Formula, Space group, Case, Functional, Remark, Result
Gd12CuIn3O24, R-3, (02-21) surface, r²SCAN, may be polar, surface energy 1.4 J/m2
BiSnLa4ON, "Pmn21, No. 31", -, r²SCAN, -, theoretical least direct gap 0.28 eV
Al4NiFe3, "Pmma, No. 51", neutral missing Fe atom, r²SCAN, -, change of the net moment by a vacancy 0.96 μB
TaHfBa2O6, "P-3m1, No. 164", (10-11) surface plane, r²SCAN, -, surface energy 1.4 J/m2